Computed values

Within HSE06, a Ga dangling bond (backed by two As and one O) with Mg in place of the Ga near the interface of Al2O3 on cation-terminated In0.5Ga0.5As(001) (d = 0.4 Å into In$_{0.5}$Ga$_{0.5}$As, measured from interface 1 (Al$_2$O$_3$ on the upper, cation-terminated (001) face of In$_{0.5}$Ga$_{0.5}$As)) (remark: one site in one model; a hybrid's energy for a metal is a doubtful reference; not checked against measurements) is found to have a passivation reaction energy (negative if exothermic) exchanging atoms with hcp Mg and α-Ga (Fermi level at mid-gap of In0.5Ga0.5As) of -1.34 eV.